Calculated properties

At the DD-PBE0 on HSE06 geometries level, Fe replacing Ga adjacent to Mg replacing Ga in beta-Ga2O3 in C2/m (charge +1, spin 3/2, on the Ga site with 6 O at a mean 2.00 Å and the Ga site with 6 O at a mean 2.00 Å, about C1 symmetry, nucleus: Fe with 6 O at 1.75 to 1.98 Å, part of the defect and with the most spin) (remark: transition-metal guests' couplings missed their lab check; the ground state is unsure; the orbital term is left out, and may be large) shows an isotropic ⁵⁷Fe hyperfine coupling a of -14.7 MHz and an axial ⁵⁷Fe hyperfine coupling b (A∥ = a + 2b) of 0.45 MHz.